Calculated properties

Within r2SCAN meta-GGA, Ba5Ir2 (C2/c) is found to have an electrons per atom (filled shells, Ba 5p) of 6.0, a band centre from the Fermi level (filled shells, Ba 5p) of -13.96 eV, an electrons per atom (filled shells, Ir 5d) of 8.8 and a band centre from the Fermi level (filled shells, Ir 5d) of -1.71 eV.

Within r2SCAN meta-GGA, Ba4Bi3LiO12 (Im-3m) is found to have a field gradient Vzz (Li) of 0.00 ×10²¹ V/m², a field gradient Vzz (Ba) of -3.22 ×10²¹ V/m², a field gradient's asymmetry (Ba) of 0.00, a quadrupole coupling size (Ba) of 18.4 MHz, a highest NQR line (Ba) of 9.20 MHz and a field gradient Vzz (Bi) of -50.4 ×10²¹ V/m².

Within r2SCAN meta-GGA, PScTeZr (R3m) is found to have a wavelength (dip in reflectance) of 580 nm and a reflectance (dip in reflectance) of 37 %.

MnFe2Br8 (C2/m) was studied in r²SCAN+U+rVV10 shifted to the HSE06 gap, where its calculated onset above band gap equals 0.03 eV, its onset of direct absorption at 10 per μm equals 2.86 eV, its direct absorption at 589 nm equals 0.00 per μm and its efficiency of an ideal solar cell 0.5 μm thick by direct absorption equals 10.4 %.

Within r²SCAN+rVV10, ClILu2O2 (C2/m) is found to have a field gradient Vzz (I) of -9.43 ×10²¹ V/m², a field gradient's asymmetry (I) of 0.10, a quadrupole coupling size (I) of 157 MHz, a highest NQR line (I) of 47.0 MHz, a field gradient Vzz (Cl) of 3.31 ×10²¹ V/m² and a field gradient's asymmetry (Cl) of 0.73.

Within HSE06 hybrid DFT, BiSSbTe2 (R3m) is found to have a calculated band gap of 0.6 eV.

Within r2SCAN meta-GGA, Al4GaMg (Cmmm) (remark: metallic, and in good metals electrons carry most of the heat) is found to have a bulk over shear modulus of 2.23, a longitudinal sound speed of 5.97 km/s, a transverse sound speed of 3.16 km/s, a mean sound speed of 3.53 km/s, a Debye temperature of 410 K and a minimum lattice thermal conductivity of 1.0 W/(m K).

LaLi2Te4Y (P2/m) was studied in r²SCAN+rVV10, where its electron effective mass equals 0.47 electron masses.

Within r2SCAN meta-GGA, Mn3Ni2Si (Fd-3m) is found to have a shear modulus of 89.9 GPa, a Young's modulus of 221 GPa, a Poisson ratio of 0.23, a density of 6.77 g/cm³, a hydrostatic bulk modulus of 136 GPa and a universal anisotropy index of 0.01.

Within r²SCAN+rVV10, MoS4Se2W2 (P3m1) is found to have a density of 7.10 g/cm³.

Cs3Y2I9 (P63/mmc) was studied in HSE06 hybrid DFT, where its calculated band gap equals 3.4 eV.

Cl6IP (P-42_1m) was studied in r²SCAN+rVV10, where its hole mass (in the ab plane) equals 18 m_e and its hole mass (along c) equals 12 m_e.

Rb2AgPSe4 (P-1) was studied in r²SCAN+rVV10, where its electron density of states mass equals 0.55 m_e, its effective density of conduction states at 300 K equals 1e+19 per cm³, its distance to the next conduction band equals 0.28 eV, its hole mass equals 1.6 m_e, its hole density of states mass equals 2.5 m_e and its effective density of valence states at 300 K equals 1e+20 per cm³.

Within r2SCAN meta-GGA, InPt3Si4Sr2 (P-4m2) is found to have an electrons per atom (filled shells, Pt 5d) of 9.0, a band centre from the Fermi level (filled shells, Pt 5d) of -4.00 eV, an electrons per atom (filled shells, In 5s) of 1.0, a band centre from the Fermi level (filled shells, In 5s) of -6.86 eV, an electrons per atom (filled shells, In 5p) of 2.3 and a band centre from the Fermi level (filled shells, In 5p) of -4.29 eV.

Within r²SCAN+rVV10, C32H18F4 (P-1) is found to have an electrons per atom (filled shells, C 2p) of 2.7, a band centre from the valence band top (filled shells, C 2p) of -5.29 eV, an electrons per atom (filled shells, H 1s) of 0.7, a band centre from the valence band top (filled shells, H 1s) of -6.31 eV, an electrons per atom (filled shells, F 2p) of 5.2 and a band centre from the valence band top (filled shells, F 2p) of -6.33 eV.

Within r²SCAN+rVV10, Cl4FNp (I4/m) is found to have a mean Bader basin volume (Np) of 16.8 Å³, a mean Bader basin volume (Cl) of 32.4 Å³ and a mean Bader basin volume (F) of 16.2 Å³.

F6FeNb (P-1) was studied in r²SCAN+U, where its hole mass (at 21° from the normal to the bc plane) equals 3.7 m_e, its hole mass (at 20° from c) equals 14 m_e and its hole mass (at 8° from b) equals 19 m_e.

Within r2SCAN meta-GGA, Ag4LaSc5 (P4/mmm) is found to have a mean Bader charge (La) of -0.21 e, a mean Bader charge (Sc) of 1.36 e and a mean Bader charge (Ag) of -1.65 e.

Within r2SCAN meta-GGA, IrPtCu2 (R-3m) is found to have a plasma frequency of 6.21 eV, a rms Fermi velocity of 4.57 ×10⁵ m/s, a resistivity times mean free path of 7.38 ×10⁻¹⁶ Ω m², a lowest plasma frequency of 3.85 eV, a highest plasma frequency of 7.10 eV and a resistivity times mean free path along best axis of 6.23 ×10⁻¹⁶ Ω m².

La2PdO4 (Cmce) was studied in r2SCAN meta-GGA, where its electron effective mass equals 2.00 electron masses.

Within r²SCAN+U, Cu2Mn3O8 (C2) is found to have an electrons per atom (filled shells, Cu 3d) of 9.2, a band centre from the valence band top (filled shells, Cu 3d) of -3.23 eV, an electrons per atom (filled shells, Mn 3d) of 4.8, a band centre from the valence band top (filled shells, Mn 3d) of -4.00 eV, an electrons per atom (filled shells, O 2p) of 5.0 and a band centre from the valence band top (filled shells, O 2p) of -3.12 eV.

NbNi14Ti (P4/mmm) was studied in r²SCAN+SOC, where its orbital moments (spins along c, Ti) equals -0.003 μB, its orbital moments (spins along c, Nb) equals -0.003 μB, its orbital moments (spins along a, Ti) equals -0.003 μB and its orbital moments (spins along a, Nb) equals -0.003 μB.

AuF8Na2 (C2/m) was studied in r2SCAN meta-GGA, where its energy above hull equals 35 meV/atom, its cohesive energy equals 2.84 eV/atom, its density equals 4.27 g/cm³ and its formation energy with spin-orbit coupling equals -1.716 eV/atom.

C4H16B2N2 (P-1) was studied in r²SCAN+rVV10, where its bulk modulus equals 10 GPa.